zinc-blende AlP (space group F-43m), Cu on Al's site by the study of a defect (r2SCAN, against HSE06's band edges, with one trapped carrier's self-interaction removed) -> E_form (mid-gap Fermi level, growth conditions favoring the defect) 1.62 eV